Computed values

| Formula | Symmetry | System | Method | Remark | Result |
|---|---|---|---|---|---|
| layered hexagonal (held flat) ZnO with Li on 25% of the cation sites and Sc on 25% of the cation sites | - | stress-free, one quasi-random Zn24Li12Sc12O48 cell | HSE06 on r2SCAN+rVV10 geometries | this method missed its lab check | calculated energy gap (counting any defect levels) 2.9 eV |
| am-SiO2 with a surface OH concentration of 4.1 per nm² | - | surface O atom (bonded to Si, and to Ta of the adsorbate; 0.4 Å below the adsorbate-free surface's top heavy atom) beside reacted Ta(NMe2)5 (turned into C10H31N5Ta (with H from the slab, on O)), adsorption density 0.69 nm⁻² | PBEsol ΔSCF on r2SCAN+rVV10 geometries | its lab check passed, but had no case like this; one small patch, and a learned potential made the glass; the surface is metastable, as it has a lower form; other products may be lower | O 1s binding energy (referenced to the vacuum level of the adsorbate-free surface, calibrated to one measured line) 536.15 eV; O 1s CLS relative to the substrate component -2.01 eV |
| monoclinic (P21/c) ZrO2 with Sr on 3.12% of the cation sites and compensating vacancies on 1.56% of the O sites | - | clamped to the polar phase's (001) plane at +2% biaxial strain, in its own lowest orientation, one quasi-random Zr31SrO63 cell | DFT (r2SCAN) | not checked against measurements | energy relative to the polar o-phase (Pca2_1) film -66.5 meV per formula unit |
| SiO2 on Si(110) (model 2) | - | O atom (bonded to 2 Si at 1.63 Å with an angle of 135°; 4.3 Å into the amorphous SiO2 from the interface) in a stack | HSE06 ΔSCF | atoms' shifts narrowly missed their lab check; one small model of the interface | O 1s chemical shift from the average binding energy in the bulk-like region of the amorphous SiO2 0.19 eV |
| dimerized Si(100)-(2×1) surface saturated with one Cl atom per dimer atom | - | reaction Cl* + SiH3Cl → H* + SiH2Cl2, supercell area of 1.18 nm² | rev-vdW-DF2//r2SCAN+rVV10 | r2SCAN+rVV10 missed its lab check on barriers | reaction barrier from the adsorbed state 1.41 eV; saddle-point energy relative to the isolated reactants 1.22 eV |
| second TS on the Si-N cleavage pathway for the reaction between OH⁻ and the silicon nitride model cluster Si(NHSiH3)2F-NHSiH3 (solvent: water) | - | 3 further explicit waters, etchant at 1 mol/L, associative path; at this point: H transfer | ωB97M-V/SMD//B3LYP-D4 | - | Wiberg index of the scissile Si–N bond to the leaving group 0.50; intrinsic atomic orbital partial charge on the central silicon atom 1.77 e; q_IAO(leaving N) -1.04 e |
| bare Ru(0001) | - | H2O adsorbed on a full inhibitor layer of aniline (bound by aniline → C6H6N* + ½ H2; 1.9 per nm²), 1.57 nm² cell | optB88-vdW//r2SCAN+rVV10 | r2SCAN+rVV10 missed its lab check on layers' densities and losses | molecular adsorption energy (negative if bound) -0.82 eV |
| the gas-phase dissociative ionization e⁻ + SiMe2(NMe2)2 → SiMe(NMe2)2 + CH3⁺ + 2 e⁻ | - | - | B2GP-PLYP-D3(BJ)//ωB97X-D3(BJ) | not checked against measurements | thermodynamic threshold (T = 0 K) 13.61 eV |
| TiN(111) + 1 ML O (next-layer N sites) + 1/3 ML H (on O) | - | reaction O-H* + MoF6 → O-MoF5* + HF, supercell area of 0.93 nm² | r2SCAN+rVV10 | - | Mo-O distance of the bond formed in the reaction, in the product geometry 2.18 Å |
| electron-impact fragmentation of H2NCH2CH2NH2 gas into the cation NH2CHCH2NH2⁺ and the atomic anion H⁻ | - | parent molecule: ethylenediamine | PBE0-D3(BJ)//ωB97X-D3(BJ) | not checked against measurements | thermodynamic threshold (T = 0 K) 8.54 eV |
| near-interfacial V_O defect with one S atom added, a-Al2O3 on a-InGa3Zn2O8 | - | depth in a-Al2O3 = 0.7 Å, relative to interface 1 | HISS | one site in one model; not checked against measurements | energy required to remove the S atom to a free neutral atom at fixed defect charge 0 5.60 eV |
| perovskite-type NdGaO3 | - | orthorhombic Pnma, fully relaxed, pseudocubic setting with a ≤ b ≤ c | PBEsol on r2SCAN+rVV10 geometries | not checked against measurements | mean Born dynamical charge of oxygen in the a direction -2.42 e; average Z*_bb(O) -2.50 e; mean cc component of the Born effective charge tensor of O -2.50 e |
| amorphous InGaZnO4 | - | O atom (bonded to 1 In, 1 Ga and 2 Zn; 2.98 Å from the defect) at an O vacancy holding one H (charge +1; as H on metal; the missing O was bonded to 2 Ga and 1 Zn; nearest metals Ga at 1.8 Å, Zn at 2.0 Å, Ga at 2.8 Å, In at 2.9 Å and In at 3.4 Å) | DFT (r2SCAN) | not checked against measurements; a learned potential made the glass; includes a lasting rearrangement of the glass; without the cell's charged background, about 0.2 eV higher per unit of positive charge; with the core hole its sign may differ | initial-state contribution to the O 1s binding energy shift from the average over O atoms in the defect-free film 0.57 eV; O 1s binding energy shift without final-state effects, relative to the same atom in the absence of the defect 0.12 eV |
| Rh self-diffusion in bulk fcc Rh | - | - | DFT (PBEsol) | the same calculation in r2SCAN missed its lab check | migration barrier of the Rh vacancy 2.03 eV; migration barrier of the Rh self-interstitial 0.18 eV |
| anatase titanium dioxide | #141 | point defect Er_Ti | DFT (r2SCAN) | this charge state isn't settled | nearest-neighbour distance d_NN of Er (neighbour: O), charge +3 2.04 Å; Δr(Er) from the lattice site, q = +3 0.55 Å; nearest-neighbour distance d_NN of Er (neighbour: O), charge +1 2.08 Å; Δr(Er) from the lattice site, q = +1 0.14 Å |
| the reaction 2 Co(EtCp)2(g) + 9/2 [Al(N(CH3)2)3]2(g) + 49/2 H2(g) → Co2Al9(s) + 27 CH3NCH2(g) + 28 CH4(g) | - | - | RPBE//rev-vdW-DF2 | this method missed its lab check, putting depositions too far uphill | ΔE_el for the reaction -1.20 eV; Δ_rG at 200 °C, p_i = 1 bar for every gas -22.26 eV; Δ_rG at 300 °C, p_i = 1 bar for every gas -26.74 eV; Δ_rG at 400 °C, p_i = 1 bar for every gas -31.10 eV |
| NiAl(110) with 1.1 chlorine atoms per square nanometre on the terrace | - | etch step *AlCl + *Cl → AlCl2(g) (the Al is an adatom, and takes Cl from the terrace), cell area 0.92 nm² | r2SCAN+rVV10 | not checked against measurements; the open-shell product is less sure | net reaction energy after product desorption 2.86 eV; E_des(product) 3.19 eV |
| amorphous Al2O3 film surface with an areal OH density of 7.2/nm² | - | reaction Mo(CO)6 → Mo(CO)5* + CO at a full inhibitor layer of acetic acid (bound by AcOH + OH* → C2H3O2* + H2O; 5.4 per nm²), 1.11 nm² supercell, gas pressure 10 Pa | transition-state theory on ωB97M-V//r2SCAN+rVV10 | not checked against measurements; a surface atom is drawn up, over an unknown barrier; an unconfirmed saddle; one patch of a glass that a learned potential made; the reference layer relaxed to a lower form; the slab has a lower form; with estimated vibrations | log10(r_net / s⁻¹) per site at 150 °C, competing reactions neglected -23.8; log10(r_net / s⁻¹) per site at 250 °C, competing reactions neglected -19.2; log10(r_net / s⁻¹) per site at 350 °C, competing reactions neglected -16.0 |
| HfO2 with the monoclinic P21/c structure, Eu acceptors on 6.25% of the cation sublattice, O-site vacancies (1.56%) providing charge compensation | - | no applied stress, one SQS realization with cell contents Hf30Eu2O63 | r2SCAN+rVV10 | not checked against measurements | mean optical dielectric constant 4.52 |
| Si at the coincidence interface of Mo(110) with Ti(0001) | - | one solute atom per 1.05 nm², matched at 15:14 surface cells, rotated by 0.4°, Ti strained by 1.4% and -0.6% | RPBE | not checked against measurements; an idealized interface, with no sites tried inside the Ti; the partner has distorted | segregation energy at the most stable site, relative to a substitutional site in bulk Mo (negative = favorable segregation) -1.13 eV |
| the gas-phase dissociative electron attachment e⁻ + CH3CO → CMe + O⁻ | - | parent molecule: acetyl radical | B2GP-PLYP-D3(BJ)//ωB97X-D3(BJ) | not checked against measurements | thermodynamic threshold (T = 0 K) 6.43 eV |
| m-HfO2 (111) slab in vacuum (P21/c, 3 cation layers) | - | lateral cell dimensions optimized, as-cut areas used, no adsorbates | r2SCAN+rVV10 | not checked against measurements; the k-mesh can miss a band edge | ionization energy averaged over both surfaces 7.27 eV; χ (mean of both faces) 2.58 eV; calculated energy gap (counting any surface states) 4.7 eV |
| thermal ALD of RhSi on Si-terminated MnP-type RhSi(011) (axes b < a < c) from [RhCl(CO)2]2, then SiCl4, then H2 | - | doses: 10 Pa for 2 s then 100 Pa for 10 s then 100 Pa for 10 s, with 5 s purges | a mean-field microkinetic model on optB88-vdW//rev-vdW-DF2 (worse than guessing on published processes) | this model missed its lab check; growth from the precursor alone may be false; the model has no sink for the precursor's carbon, so any that stays limits growth; saturation is unsure, as dense layers rebuild the surface; no growth of RhSi, with solid C favoured; that may be false, as this functional puts deposition too far uphill; not yet steady | net GPC (Rh, 100 °C) 0.12 atoms/nm²; net GPC (Si, 100 °C) 0.00 atoms/nm² |
| CuAl2 | I4/mcm | free-standing 0.65 nm diameter [001] nanowire, 11 atoms per repeat, as Al7Cu4 | PBEsol on rescaled r2SCAN geometries | this method missed its lab check on elements' work functions; partly reconstructed from the ideal cut | WF 4.04 eV |